At the DFT (PBE) level, NaCuO (space group I4/mmm, no. 139) (under biaxial strain of -4.5% in the (100) plane) (remark: doubtful) shows a hole mass (harmonic mean over directions) of 1.171 m_e.

At the rev-vdW-DF2 level, SnPbBr4 (space group P2/m) (+3.6% shear strain between [010] and [001]) shows a hole mass (harmonic mean over directions) of 0.917 m_e, an energy relative to the unstrained cell of 1.459 meV/atom and a shear stress of 0.377 GPa.

According to PBE+D3, ordered GaSe0.5S0.5 (space group P63mc, no. 186) (under uniaxial strain of +1% in the [1-100] direction) has a hole mass (harmonic mean over directions) of 0.302 m_e, an energy relative to the unstrained cell of 0.713 meV/atom and a uniaxial stress, positive in tension of 0.935 GPa.

At the WC level, silver plumbite (space group C2/c, no. 15) (under uniaxial strain of -1% in the [100] direction) (remark: doubtful) shows a hole mass (harmonic mean over directions) of 1.025 m_e.

According to PBE+D4, HgMg2Te3 (space group P3m1, no. 156) has a hole mass (harmonic mean over directions) of 0.163 m_e.

According to DFT (PBEsol), GeSi4C5 (space group P3m1) (+1% biaxial strain in the (0001) plane, other dimensions held) has a hole mass (harmonic mean over directions) of 0.573 m_e and a mean in-plane stress, positive in tension of 5.706 GPa.

According to DFT (PBE), Ge3Si3N8 (space group Pm) (+3% uniaxial strain along [100]) (remark: doubtful) has a hole mass (harmonic mean over directions) of 1.737 m_e and an energy relative to the unstrained cell of 7.799 meV/atom.

According to DFT (PBE), RbLaF4 (space group R-3m) (+1.6% biaxial strain in the (0001) plane) (remark: doubtful) has a hole mass (harmonic mean over directions) of 4.427 m_e.

At the GLLB-SC level, NaMgBO3 (space group C2/c) (remark: doubtful) shows a hole mass (harmonic mean over directions) of 2.430 m_e.

At the rVV10 level, W3MoS8 (space group P-6m2) shows a hole mass (harmonic mean over directions) of 0.726 m_e, a shear modulus (Hill average) of 38.17 GPa, a Young's modulus (Hill average) of 94.30 GPa, an elastic constant C11 of 221.5 GPa and an elastic constant C12 of 53.64 GPa.

According to PBE+D3(BJ), ordered Ga0.5In1.5O3 (space group Pm, no. 6) (remark: doubtful) has a hole mass (harmonic mean over directions) of 1.989 m_e.

According to DFT (r2SCAN), a sheet of Sb2SeTe2 (in-plane strain: +1.2%, biaxial) has a hole mass (harmonic mean over directions) of 0.439 m_e, an energy relative to the unstrained cell of 2.418 meV/atom and a mean in-plane stress, positive in tension of 1.025 N/m.